DFT results

## Sr2HfTiO6 (I4/m)
DFT (PBEsol) results
unit-cell edge length a: 5.610 Å
c-axis lattice parameter: 8.067 Å
calculated density: 6.508 g/cm³
avg. NN distance rNN: 2.099 Å

## Cd3MgS2Se2 (Amm2, #38)
DFT (PBEsol) results
unit-cell edge length a: 4.186 Å
lattice parameter b: 8.352 Å
c-axis lattice parameter: 11.78 Å
calculated density: 4.705 g/cm³
avg. NN distance rNN: 2.522 Å
d_min(Se–first shell): 2.570 Å

## dhcp aluminium
DFT (PBE) results
unit-cell edge length a: 2.856 Å
c-axis lattice parameter: 9.388 Å
calculated density: 2.702 g/cm³
avg. NN distance rNN: 2.856 Å
experimental value: Al (Fm-3m): density = 2.7 g/cm³ (cast)

## In2PCl (P-6m2), at 2 GPa
rev-vdW-DF2 results
unit-cell edge length a: 4.118 Å
c-axis lattice parameter: 16.45 Å
calculated density: 4.068 g/cm³
avg. NN distance rNN: 2.638 Å
d_min(In–first shell): 2.465 Å
maximum first-shell In–neighbour separation r_max: 2.812 Å

## L12 AgCu3 (Pm-3m, #221)
r2SCAN meta-GGA results
unit-cell edge length a: 3.730 Å
calculated density: 9.554 g/cm³
avg. NN distance rNN: 2.637 Å
d_min(Cu–first shell): 2.637 Å
maximum first-shell Cu–neighbour separation r_max: 2.637 Å

## Mo3ReS8 (P-6m2), at 1.5 GPa
PBE+D3(BJ) results
unit-cell edge length a: 3.127 Å
c-axis lattice parameter: 23.59 Å
calculated density: 6.070 g/cm³
avg. NN distance rNN: 2.394 Å

## LiVF3 (R-3), -3% biaxial strain in the (0001) plane
DFT (PBEsol) results
unit-cell edge length a: 4.677 Å
c-axis lattice parameter: 15.43 Å
calculated density: 3.916 g/cm³
avg. NN distance rNN: 1.917 Å
d_min(Li–first shell): 1.885 Å
maximum first-shell Li–neighbour separation r_max: 2.086 Å

## ordered Ge0.2Si0.8 (R3m, #160)
DFT (PBEsol) results
unit-cell edge length a: 3.872 Å
c-axis lattice parameter: 47.40 Å
calculated density: 2.994 g/cm³
avg. NN distance rNN: 2.359 Å

## Zr4O7Te (Pmm2)
DFT (PBEsol) results
unit-cell edge length a: 3.494 Å
lattice parameter b: 3.769 Å
c-axis lattice parameter: 12.81 Å
calculated density: 5.950 g/cm³
avg. NN distance rNN: 2.106 Å

## NiCo2RuSi8 (R3m, #160), -1% uniaxial deformation along [0001]
DFT (PBE) results
unit-cell edge length a: 3.820 Å
c-axis lattice parameter: 38.28 Å
calculated density: 5.173 g/cm³
avg. NN distance rNN: 2.312 Å
d_min(Co–first shell): 2.251 Å
maximum first-shell Co–neighbour separation r_max: 2.347 Å

## Co2LuKF8 (I422, #97)
PBE+U results
unit-cell edge length a: 5.742 Å
c-axis lattice parameter: 10.32 Å

## Mn20V3C6 (Fm-3m, #225)
DFT (PBE) results
unit-cell edge length a: 10.41 Å

## HfTiN2 (P4/mmm), at 4 GPa
DFT (PBEsol) results
unit-cell edge length a: 3.081 Å
c-axis lattice parameter: 4.343 Å
calculated density: 10.24 g/cm³
avg. NN distance rNN: 2.172 Å
d_min(Hf–first shell): 2.172 Å
maximum first-shell Hf–neighbour separation r_max: 2.179 Å

## CoPdNi (P3m1)
DFT (PBE) results
unit-cell edge length a: 2.632 Å
c-axis lattice parameter: 6.295 Å
calculated density: 9.849 g/cm³
avg. NN distance rNN: 2.508 Å
d_min(Ni–first shell): 2.446 Å
maximum first-shell Ni–neighbour separation r_max: 2.674 Å

## ordered MoSe0.5S1.5, freestanding sheet
DFT (PBE) results
unit-cell edge length a: 6.428 Å
lattice parameter b: 11.14 Å
avg. NN distance rNN: 2.432 Å
thickness t measured between outermost atomic centres: 3.461 Å
d_min(Se–first shell): 2.543 Å
maximum first-shell Se–neighbour separation r_max: 2.545 Å

## Ti2LaKO6 (P4/mmm, #123), under biaxial strain of +2.4% in the (001) plane
DFT (PBEsol) results
unit-cell edge length a: 3.980 Å
c-axis lattice parameter: 7.688 Å
calculated density: 5.042 g/cm³
avg. NN distance rNN: 2.110 Å
d_min(K–first shell): 2.814 Å
maximum first-shell K–neighbour separation r_max: 2.892 Å

## α-tin(II) oxide (P4/nmm, #129), under biaxial strain of +1.5% in the (001) plane
rev-vdW-DF2 results
unit-cell edge length a: 3.903 Å
c-axis lattice parameter: 4.783 Å
calculated density: 6.139 g/cm³
avg. NN distance rNN: 2.260 Å
d_min(Sn–first shell): 2.260 Å
maximum first-shell Sn–neighbour separation r_max: 2.260 Å
experimental value: unstrained SnO (tetragonal, P4/nmm): density = 6.446 g/cm³ (273 K); unstrained SnO (tetragonal, PbO type, P4/nmm): a = 3.799, c = 4.841 Å (X-ray powder diffraction)

## Nb2TaZrN4 (P-6m2, #187), +1.5% uniaxial deformation along [0001]
r2SCAN meta-GGA results
unit-cell edge length a: 3.000 Å
c-axis lattice parameter: 11.35 Å
calculated density: 9.651 g/cm³
avg. NN distance rNN: 2.217 Å
d_min(Ta–first shell): 2.225 Å
maximum first-shell Ta–neighbour separation r_max: 2.225 Å

## TiScN2 (P4/mmm, #123), at 15 gigapascals
r2SCAN meta-GGA results
unit-cell edge length a: 3.036 Å
c-axis lattice parameter: 4.280 Å
calculated density: 5.087 g/cm³
avg. NN distance rNN: 2.140 Å
d_min(Ti–first shell): 2.140 Å
maximum first-shell Ti–neighbour separation r_max: 2.147 Å

## SrCaTi2O6 (I-42m), -1.2% biaxial strain in the (001) plane
r2SCAN meta-GGA results
unit-cell edge length a: 5.367 Å
c-axis lattice parameter: 7.895 Å
calculated density: 4.665 g/cm³
avg. NN distance rNN: 2.055 Å
d_min(O–first shell): 1.936 Å
maximum first-shell O–neighbour separation r_max: 1.974 Å

## HfTeF2 (P4/mmm)
DFT (PBEsol) results
remark: doubtful
unit-cell edge length a: 4.104 Å

## Cu3Co7 (Amm2, #38), -2% uniaxial deformation along [010]
DFT (PBEsol) results
unit-cell edge length a: 4.024 Å
lattice parameter b: 2.405 Å
c-axis lattice parameter: 21.81 Å
calculated density: 9.487 g/cm³
avg. NN distance rNN: 2.405 Å
d_min(Co–first shell): 2.405 Å

## MoSnS2Se2 (P3m1, #156), under biaxial strain of +1.5% in the (0001) plane
r2SCAN+rVV10 results
unit-cell edge length a: 3.499 Å
c-axis lattice parameter: 24.92 Å
calculated density: 5.491 g/cm³
avg. NN distance rNN: 2.573 Å
d_min(S–first shell): 2.484 Å
maximum first-shell S–neighbour separation r_max: 2.588 Å

## ZrPt2NiSi4 (Pm)
DFT (PBEsol) results
unit-cell edge length a: 5.638 Å
lattice parameter b: 3.573 Å
c-axis lattice parameter: 6.042 Å
calculated density: 8.902 g/cm³
avg. NN distance rNN: 2.422 Å
interaxial angle β in the conventional cell: 90.40 deg